Calculated properties

HgNi₂Y₂ (#71); r2SCAN; shear modulus: 31 GPa; Young's modulus: 85 GPa
S₂SnTa (#194); r2SCAN; shear modulus: 34 GPa; Young's modulus: 89 GPa
Al₂CoMn (#139); r2SCAN; shear modulus: 84 GPa; Young's modulus: 209 GPa
HfN₃Sc₂ (#71); PBEsol; shear modulus: 183 GPa; Young's modulus: 438 GPa
Ta2CrB2 (P4/mbm); r2SCAN; shear modulus: 223 GPa; Young's modulus: 535 GPa
GeMn₂Ni₅ (#123); r2SCAN; shear modulus: 71 GPa; Young's modulus: 187 GPa
Zr2CS (R-3m); r2SCAN; shear modulus: 102 GPa; Young's modulus: 253 GPa
Ga₃SiSr₂ (#187); r2SCAN; shear modulus: 39 GPa; Young's modulus: 94 GPa
O₃TiV (#161); r2SCAN; shear modulus: 87 GPa; Young's modulus: 231 GPa
chalcopyrite ZnGeAs2 (I-42d); r²SCAN+rVV10; shear modulus: 44 GPa; Young's modulus: 110 GPa
Al₂Si₂Sr₃ (#71); PBEsol; shear modulus: 33 GPa; Young's modulus: 79 GPa
KO₃V (#57); r2SCAN; shear modulus: 11 GPa; Young's modulus: 31 GPa
Au₂Mn₃Pd₃ (#65); r2SCAN; shear modulus: 58 GPa; Young's modulus: 154 GPa
CaHf₂Ir₃ (#123); r2SCAN; shear modulus: 57 GPa
Ga₄LaO₁₂Pr₃ (#6); r2SCAN; shear modulus: 90 GPa; Young's modulus: 231 GPa
NaGdPd2F8 (I422); r2SCAN; shear modulus: 32 GPa; Young's modulus: 83 GPa
alpha-FeNaO₂ (#166); r²SCAN+U; shear modulus: 81 GPa; Young's modulus: 200 GPa
AlInO₄Zn (#63); r2SCAN; shear modulus: 70 GPa; Young's modulus: 185 GPa
Cd₃Pd₅ (#139); r²SCAN+rVV10; shear modulus: 44 GPa; Young's modulus: 120 GPa
O₂₀Sn₉Ti (#12); r²SCAN+rVV10; shear modulus: 100 GPa; Young's modulus: 259 GPa
Cr3Ta8O24 (Pmm2); r²SCAN+U; shear modulus: 94 GPa; Young's modulus: 243 GPa
AlZr₈ (#139); r2SCAN; shear modulus: 40 GPa; Young's modulus: 104 GPa
AgCdGaTe₃ (#122); r²SCAN+rVV10; shear modulus: 16 GPa; Young's modulus: 42 GPa
GeOZr₃ (#63); r2SCAN; shear modulus: 83 GPa; Young's modulus: 212 GPa